DFT results

Crystal	Case	Functional	Remark	Result
SiO2 on Si0.75Ge0.25(110) strained to Si	Si dangling bond (backed by three Si, a centre of the Pb family) near the interface, 0.7 Å into the Si0.75Ge0.25 from interface 2, total charge -1, reaction: Si-H → H in one of that atom's back bonds	HISS + transition-state theory with a kT/h prefactor	one path at one site in one model; a carrier stays in the bands, so the reacting atoms have another charge; the same calculation in HSE06 missed its lab check	log10 of the forward rate constant (s⁻¹) from the ZPE-corrected barrier at 125 °C -14.0; log10 of the forward rate constant (s⁻¹) from the ZPE-corrected barrier at 400 °C -2.8
a Ge dangling bond (backed by two Si and one Ge) near the interface of SiO2 on relaxed Si0.5Ge0.5(001)	0.5 Å into the Si0.5Ge0.5 from interface 2, total charge 0, reaction: Ge-H + HCl → Ge-Cl + H2	HISS + transition-state theory with a kT/h prefactor	one path at one site in one model; the start differs between HSE06 and r2SCAN; not checked against measurements	log10 of the forward rate constant (s⁻¹) from the ZPE-corrected barrier at 125 °C -5.9; log10 of the forward rate constant (s⁻¹) from the ZPE-corrected barrier at 400 °C 2.0
Ga dangling-bond centre with two As and one O neighbours near the interface of Al$_2$O$_3$ and cation-terminated In$_{0.5}$Ga$_{0.5}$As(001)	0.5 Å into the In0.5Ga0.5As from interface 2, the lower cation-terminated (001) face of In0.5Ga0.5As against Al2O3, total charge 0, reaction: Ga-H + NH3 → Ga-NH2 + H2	r2SCAN + transition-state theory with a kT/h prefactor	one path at one site in one model; not checked against measurements	log10 of the forward rate constant (s⁻¹) from the ZPE-corrected barrier at 125 °C -3.7; log10 of the forward rate constant (s⁻¹) from the ZPE-corrected barrier at 400 °C 3.3; log10 of the ZPE-corrected reverse rate constant in s⁻¹ at 125 °C -2.8; log10 of the ZPE-corrected reverse rate constant in s⁻¹ at 400 °C 3.9
a Ge dangling bond (backed by two Ge and one O) near the interface of GeO2 on Ge(001)	0.9 Å into the Ge from interface 1, total charge 0, reaction: among the atoms of Ge-H + HCl, a step that breaks Ge-H and O-H and forms Ge-Cl and H-H	HSE06 + transition-state theory with a kT/h prefactor	one path at one site in one model; a more direct path may be much lower; not checked against measurements	log10 of the forward rate constant (s⁻¹) from the ZPE-corrected barrier at 125 °C -1.1; log10 of the forward rate constant (s⁻¹) from the ZPE-corrected barrier at 400 °C 4.9
near-interface trivalent silicon (two Si back bonds, one O back bond), Al$_2$O$_3$ on Si(001)	0.6 Å into the Si from interface 2, the lower (001) face of Si against Al2O3, total charge 0, reaction: Si-H + H2O → Si-OH + H2	r2SCAN + transition-state theory with a kT/h prefactor	one path at one site in one model; not checked against measurements	log10 of the forward rate constant (s⁻¹) from the ZPE-corrected barrier at 125 °C -2.2; log10 of the forward rate constant (s⁻¹) from the ZPE-corrected barrier at 400 °C 4.2; log10 of the ZPE-corrected reverse rate constant in s⁻¹ at 125 °C -5.5; log10 of the ZPE-corrected reverse rate constant in s⁻¹ at 400 °C 2.2
unsaturated bond on a Si atom bonded to three other Si atoms, close to the interface of HfSiO$_4$ on Si(001)	0.5 Å into the Si from interface 2, the lower (001) face of Si against HfSiO4, total charge 0, reaction: Si• + HF → Si-F + H	HSE06 + transition-state theory with a kT/h prefactor	one path at one site in one model; the released atom ends up bonded, not free; not checked against measurements	log10 of the forward rate constant (s⁻¹) from the ZPE-corrected barrier at 125 °C -2.9; log10 of the forward rate constant (s⁻¹) from the ZPE-corrected barrier at 400 °C 3.8; log10 of the ZPE-corrected reverse rate constant in s⁻¹ at 125 °C -6.7; log10 of the ZPE-corrected reverse rate constant in s⁻¹ at 400 °C 1.5
V_O close to the interface in SiO$_2$/Si(001) model 3	0.1 Å into the amorphous SiO2 from interface 1, total charge 0, reaction: Si-Si + H2O → Si-OH + H-Si	r2SCAN+rVV10 + transition-state theory with a kT/h prefactor	one path at one site in one model; not checked against measurements	log10 of the forward rate constant (s⁻¹) from the ZPE-corrected barrier at 125 °C -7.3; log10 of the forward rate constant (s⁻¹) from the ZPE-corrected barrier at 400 °C 1.2; log10 of the ZPE-corrected reverse rate constant in s⁻¹ at 125 °C -16.7; log10 of the ZPE-corrected reverse rate constant in s⁻¹ at 400 °C -4.3
O-vacancy defect near the HfO$_2$(100) (orthorhombic)/SiO$_2$ (amorphous) interface	1.9 Å into the amorphous SiO2 from interface 1, total charge 0, reaction: Si-Si + H2O → Si-OH + H-Si	HSE06 + transition-state theory with a kT/h prefactor	one path at one site in one model; the bonds that change differ from those named; not checked against measurements	log10 of the forward rate constant (s⁻¹) from the ZPE-corrected barrier at 125 °C -14.2; log10 of the forward rate constant (s⁻¹) from the ZPE-corrected barrier at 400 °C -2.9; log10 of the ZPE-corrected reverse rate constant in s⁻¹ at 125 °C -8.9; log10 of the ZPE-corrected reverse rate constant in s⁻¹ at 400 °C 0.2